FeSb$_{2}$O$_{6}$ (P4$_{2}$/mnm) / PBEsol / density of electronic states g(E) within roughly 0.4 eV on either side of the Fermi level 0.226 states/eV per atom / spin polarization P close to the Fermi level -83.63 % / maximum local spin moment 3.587 μ_B
B2 CoFe / PBEsol (remark: doubtful) / density of electronic states g(E) within roughly 0.4 eV on either side of the Fermi level 0.829 states/eV per atom
Ti$_{4}$SiC$_{2}$Sb (P-6m2), neutral antisite antimony on the titanium sublattice (site 1 of 2), simulation box of 32 atoms / LDA / density of electronic states g(E) within roughly 0.4 eV on either side of the Fermi level 0.524 states/eV per atom
Li$_{8}$IrO$_{6}$ (R-3), lead atom occupying a lithium lattice site (4-fold site), dopant: Pb, 12.5% / OFR2 / density of electronic states g(E) within roughly 0.4 eV on either side of the Fermi level 0.004 states/eV per atom / cell spin magnetic moment 0.000 μ_B / maximum local spin moment 0.000 μ_B
Pd$_{3}$Ge$_{4}$ (R-3m) / HSE06 / density of electronic states g(E) within roughly 0.4 eV on either side of the Fermi level 0.310 states/eV per atom
MgYScAl (F-43m), Ca substituting for Y, 1 in 8 / optB86b-vdW / density of electronic states g(E) within roughly 0.4 eV on either side of the Fermi level 0.677 states/eV per atom
Nb$_{2}$CuC MAX phase, neutral carbon vacancy, simulation box of 32 atoms / optB86b-vdW / density of electronic states g(E) within roughly 0.4 eV on either side of the Fermi level 0.698 states/eV per atom
Hf5TiC6 (P-3m1) / r²SCAN+SOC / density of electronic states g(E) within roughly 0.4 eV on either side of the Fermi level 0.127 states/eV per atom